Calculated properties

When the reaction O-H* + Ru(EtCp)(NC4H4) → O-Ru(EtCp)* + pyrrole (Ru(EtCp)(NC4H4) = (ethylcyclopentadienyl)(pyrrolyl)ruthenium) at a full inhibitor layer of acetic acid (bound by AcOH + OH* → C2H3O2* + H2O; 3.4 per nm²) on amorphous SiO2 with 4.1 OH per nm² (1.45 nm² cell, gas at 10 Pa) is calculated with transition-state theory on ωB97M-V//r²SCAN+rVV10 (remark: not checked against measurements; from a constrained structure, not a true saddle; one patch of a glass that a learned potential made; the separated products may be too high; the slab has a lower form; with estimated vibrations), the log10 of the net rate per site in s⁻¹, ignoring competing reactions (150 °C) is -23.7, the log10 of the net rate per site in s⁻¹, ignoring competing reactions (250 °C) is -19.6 and the log10 of the net rate per site in s⁻¹, ignoring competing reactions (350 °C) is -16.8.
When polar Pca2₁ HfO2 containing La on 6.25% of cation sites together with compensating O-site vacancies on 1.56% of O sites (unstressed, disorder represented by a single Hf30La2O63 quasirandom cell) is calculated with r²SCAN+rVV10 (remark: not checked against measurements), the calculated band gap (counting any defect levels) is 3.98 eV.
When H in an interstitial position neighboring a vacancy on the B sublattice (H_{i}–V_{B}) in h-boron nitride (space group P6_3/mmc) (at the measured lattice, charge 0, spin 1, about C2v symmetry, nucleus: N with 1 H at 1.02 Å and 2 B at 1.42 Å, 2.76 Å from the atom with the most spin) is calculated with r²SCAN on HSE06 geometries, the quadrupole coupling eQVzz/h of ¹⁴N is 1.86 MHz and the net spin on the atom (in its Voronoi cell) is 0.063 electrons.
When an O atom (bonded to 1 In, 2 Ga and 1 Zn; to 2 Ga and 1 Zn without the defect; 3.46 Å from the defect) at interstitial H (charge -1; as a hydroxyl; nearest metals Ga at 2.4 Å, Ga at 2.6 Å, Zn at 2.9 Å, In at 2.9 Å and Zn at 3.0 Å) in non-crystalline InGaZnO4 is calculated with r2SCAN (remark: such values missed their lab check; a learned potential made the glass; it may ionize in a larger cell; metals trap two of the electrons, and in HSE06 such forms are almost never as stable as charge +1; includes a lasting rearrangement of the glass), the quadrupole coupling C_Q of ¹⁷O is 3.75 MHz and the field-gradient asymmetry η is 0.44.
We ran ωB97M-V without VV10//ωB97X-D3(BJ) on gaseous AsH2(SiH3) (name: (silyl)arsine) (remark: not checked against measurements) and found that its mean static electronic polarizability is 9.63 Å³.
We ran r²SCAN+rVV10 on Au single atom + 21.8° 5/7 tilt GB (B-B bonds) in free-standing h-BN monolayer (transition-state structure for through-plane migration across the sheet) and found that its height above the sheet's mid-plane is -0.52 Å, its Bader charge of Au is -0.38 e, its Hirshfeld moment of Au is 0.24 μB, its net spin moment is 1 μB, its shortest Au-B distance is 2.00 Å and its shortest Au-N distance is 2.04 Å.
We ran B3LYP-D4/C-PCM with 12 explicit outer waters on aqueous C3H12N2²⁺ (singlet, protonated at amine N ×2; ligand, in any protonation state: 1,3-diaminopropane) (remark: a structure keeps a stray imaginary mode) and found that its mean number of hydrogen bonds donated to the outer waters is 5.3 and its mean number of hydrogen bonds accepted from the outer waters is 0.0.
In experiments on ZrAl3 (phase not stated), the work function is 3.31 eV (1400 K, approximate). When a zirconium trialuminide(112) slab (space group I4/mmm) (outer planes as cut: AlZr/Al2/AlZr/Al2 at depths of 0.0/0.7/1.4/2.1 Å, axes: 4.0 × 4.0 × 17.3 Å) is calculated with r²SCAN+rVV10//rev-vdW-DF2 (remark: not checked against measurements), the work function is 4.22 eV.
We ran ωB97M-V//ωB97X-D3(BJ) on the gas-phase dissociation iPr-amd⁻ → (CH3)2CHNC(CH3)N⁻ + iPr (parent molecule: the neutral radical of the N,N'-diisopropylacetamidinato ligand) (remark: not checked against measurements) and found that its dissociation energy at 0 K is 3.17 eV.
When (cyclopentadienyl)tris(dimethylamido)hafnium adsorbed on a full inhibitor layer of acetylacetone (enol) (bound by Hacac + NH2* → C5H7O2* + NH3; 3.4 per nm²), less one molecule per cell, on amorphous Si3N4 surface with 4.3 NH2 nm⁻² and 4.3 NH nm⁻² (1.16 nm² slab cell, gas phase at 10 Pa) is calculated with transition-state theory on ωB97M-V//r²SCAN+rVV10 (remark: not checked against measurements; one patch of a glass that a learned potential made; the slab has a lower form; with estimated vibrations), the log10 of the equilibrium fractional coverage by the intact molecule, ignoring reactions (250 °C) is -5.9.
When the homogeneous gas-phase silylation step TiI4 + SiH4 → Ti(SiH3)I3 + HI is calculated with ωB97X-D3(BJ), the activation entropy at 298 K and 1 bar (from separated reactants, singlet path) is -113.8 J/(mol K) and the zero-point contribution to the activation enthalpy (from separated reactants, singlet path) is -3.8 kJ/mol.
We ran rev-vdW-DF2 on an ordered monolayer of the phosphonic acid C12H11O3P (R-PO(OH)2 → RPO3H* + ½ H2, R = biphenyl-4-yl) on bare Cu(111) surface (surface density 4.55 molecules per nm², 2 in each cell) (remark: this kind of calculation missed its lab check) and found that its monolayer thickness (from the uncoated surface's top atom to the molecules', not counting H) is 11.5 Å.
We ran B2GP-PLYP-D3(BJ)//ωB97X-D3(BJ) on gaseous GeCl3(OAc) (name: (acetato)trichlorogermane) (remark: not checked against measurements) and found that its vertical ionization energy is 10.94 eV, its adiabatic ionization energy is 10.20 eV, its vertical electron affinity is 0.24 eV, its adiabatic electron affinity is 1.77 eV and its anion vertical detachment energy is 3.54 eV.
When Sr3Al2Sn2 (space group Immm) (r2SCAN structure, axes a < b < c) is calculated with r²SCAN with spin–orbit coupling + Boltzmann transport with a constant mean free path (remark: the same calculation in r2SCAN missed its lab check; a component's sign depends on the scattering that is assumed; so anisotropic that a polycrystal's value can lie far from the mean), the ordinary weak-field Hall coefficient at 295 K (negative if electron-like) (field along a) is -2.82 ×10⁻¹⁰ m³/C, the ordinary weak-field Hall coefficient at 295 K (negative if electron-like) (field along b) is 0.478 ×10⁻¹⁰ m³/C, the ordinary weak-field Hall coefficient at 295 K (negative if electron-like) (field along c) is 2.89 ×10⁻¹⁰ m³/C and the ordinary weak-field Hall coefficient at 295 K (negative if electron-like) (averaged over directions) is 0.182 ×10⁻¹⁰ m³/C.
We ran B2GP-PLYP-D3(BJ)//ωB97X-D3(BJ) on the gas-phase dissociative electron attachment e⁻ + BH2(OH2) → BH(OH2) + H⁻ (remark: not checked against measurements; a structure keeps a stray imaginary mode; the neutral has a lower form) and found that its thermochemical threshold energy at 0 K is 3.30 eV.
When interstitial N2 in an amorphous In–Ga–Zn oxide with atomic ratio In:Ga:Zn = 2:1:3 (at a site beside a void where it rests at charge 0 as an N2 molecule, with N bonded to Zn at 2.24 Å, Zn at 2.46 Å, and N bonded to no metal, Fermi level at the conduction band minimum, against N2 gas) is calculated with HSE06 (remark: a learned potential made the glass; not checked against measurements; without dispersion; one site in one model), the formation energy (charge 0) is 1.97 eV.
We ran DD-r²SCAN on a vacancy on the Ga sublattice (V_{Ga}) in beta-gallium oxide (Ga site surrounded by 4 O atoms averaging 1.84 Å away, m_tot(q = +2) = 3 μB, m_tot(q = +1) = 2 μB) (remark: the same atoms are lower as another defect; the spin is unsure; such values missed their lab check) and found that its emission width at 0 K (electron capture at charge +2) is 0.64 eV.
We ran r2SCAN on a Ga atom (with a share of the trapped electrons; neighbours O at 1.88, 1.89 and 1.96 Å; nearest metal Zn at 2.46 Å; 2.29 Å from the defect) at interstitial H (charge -1; as a hydroxyl; nearest metals Ga at 2.3 Å, Zn at 2.3 Å, Zn at 2.4 Å, Zn at 2.6 Å and Zn at 2.7 Å) in amorphous Ga-Zn oxide (Ga:Zn = 1:2) (remark: such values missed their lab check; a learned potential made the glass; metals trap two of the electrons, and in HSE06 such forms are almost never as stable as charge +1; includes a lasting rearrangement of the glass) and found that its quadrupole coupling C_Q of ⁷¹Ga is -20.5 MHz and its field-gradient asymmetry η is 0.85.
We ran RPBE//rev-vdW-DF2 on the reaction Ru(PhEt)(chd)* → Ru(cyclo[C(CHCH3)CHCHCHCHCH])(chd)* + H* on Ru(0001) precovered with 0.6 PhEt per nm² (1.59 nm² cell, PhEt: ethylbenzene, chd: 1,3-cyclohexadiene) (remark: the reactant is unbound in this method, so this means little) and found that its activation barrier from the adsorbed reactant is 0.46 eV.
We ran r2SCAN on barium interstitial in amorphous Al2O3 (charge state +2, averaged over cells) (remark: a learned potential made the glass) and found that its Bader charge of Ba (at the start of migration) is 1.59 e, its net spin moment (at the start of migration) is 0 μB, its distance from Ba to its nearest atom (at the start of migration) is 2.56 Å and its strain energy of the glass (at the start of migration) is 1.84 eV.
We ran HSE06 on H in an interstitial position neighboring F replacing O (H_{i}–F_{O}) in alpha-alumina (q = +1, S = 1/2, approximately C1 symmetry) (remark: this charge is never the stable one) and found that its net spin on all the Al atoms is 0.01 electrons, its net spin on all the F atoms is 0.03 electrons, its net spin on all the H atoms is 0.66 electrons and its net spin on all the O atoms is 0.29 electrons.
We ran RPBE//r²SCAN+rVV10 on the reaction OH(surface) + HBr(g) → Br(surface) + H2O(g) on OH-covered m-HfO2(001) with 7.6 nm⁻² bridge-bonded OH, after one-for-one Br-for-OH exchange of 3.8 OH nm⁻² (lateral cell area of 1.05 nm²) (remark: not checked against measurements) and found that its mean reaction energy (from zero up to this coverage) is -0.03 eV and its mean reaction energy (from 1.9 per nm² up to this coverage) is 0.03 eV.
We ran B3LYP-D4/C-PCM on the aqueous cleavage of the Si-O bond of Si(CH3)3-OSi(CH3)2(OSi(CH3)3) by OH⁻ (explicit solvation by 3 further H2O, 1 mol dm⁻³ etchant, by an associative mechanism) (remark: this method missed its lab check) and found that its Gibbs energy rise at 25 °C (between the two points that set ωB97M-V's barrier) is 105.2 kJ/mol.
When a Ga atom (bonded to 4 O at 1.82 to 1.89 Å) in In-Ga-Zn oxide (amorphous, 1:1:4 metal atomic ratio) (defect-free, melt-quenched sample 2) is calculated with r²SCAN with semicore states (remark: such values missed their lab check; a learned potential made the glass), the quadrupole coupling C_Q of ⁷¹Ga is 13.0 MHz.